DFT results

shandite-type In₂Ni₃Se₂, (0001)-oriented surface, spin-unpolarized; PBEsol; surface energy 0.6 J/m2
W₂NdPrN₆ (Pc, No. 7), (010)-oriented surface; r2SCAN; surface energy 1.5 J/m2
Al₂HgSiSb₄ (I-4, No. 82), (211)-oriented surface; r2SCAN (remark: may be polar); surface energy 0.6 J/m2
AlIrCa (Pnma, No. 62), (201)-oriented surface; r2SCAN; surface energy 1.2 J/m2
Cs2VSe3 (C2/m), (11-1) surface; r2SCAN; surface energy 0.1 J/m2
LuPtSn (F-43m), (331) surface; LDA; surface energy 1.4 J/m2
LiCu2VS4 (P-42m), (001) surface; r2SCAN (remark: may be polar); surface energy 0.5 J/m2
ordered MnGe₀.₅Si₀.₅ (P2₁, No. 4), (102)-oriented surface; r2SCAN; surface energy 1.4 J/m2
Y2SnS5 (Imm2), (010) surface; r2SCAN (remark: may be polar); surface energy 1.2 J/m2
Ti₄Sc₇N₁₂ (P1, No. 1), (021)-oriented surface; r2SCAN; surface energy 1.3 J/m2
CaCdSeS (R3m), (11-20) surface; r²SCAN+rVV10; surface energy 0.9 J/m2
FeSi3 (P21/m), (010) surface, no spin; r2SCAN; surface energy 1.6 J/m2
Nb7Bi (Pm-3), (211) surface; r2SCAN; surface energy 2.2 J/m2
Ti₃O (R-3c, No. 167), (10-10)-oriented surface; r2SCAN; surface energy 2.2 J/m2
ZnMgSi (Cmmm, No. 65), (310)-oriented surface; r2SCAN (remark: perhaps lowered by a distortion); surface energy 0.4 J/m2
BiLi₆Te₂ (P-3m1, No. 164), (0001)-oriented surface; r²SCAN+D4; surface energy 0.3 J/m2
Th3Sb4 (I-43d), (211) surface; r2SCAN; surface energy 1.0 J/m2
antiperovskite Ca3SnO (Pm-3m), (211) surface; r2SCAN; surface energy 1.0 J/m2
Be₇Zn₂HgTe₁₀ (C2, No. 5), (301)-oriented surface; r²SCAN+rVV10; surface energy 0.5 J/m2
BiCa₅LiS₂F₁₀ (I4mm, No. 107), (001)-oriented surface; r²SCAN+rVV10; surface energy 0.3 J/m2
Cs4TiO4 (P-1), (01-1) surface; r2SCAN; surface energy 0.2 J/m2
AgRb₃ (P2₁/m, No. 11), (100)-oriented surface; r2SCAN; surface energy 0.1 J/m2
Si2B7P7 (R3m), (01-15) surface; r2SCAN; surface energy 1.7 J/m2
NbKS₂ (R3m, No. 160), (11-20)-oriented surface; r2SCAN; surface energy 0.7 J/m2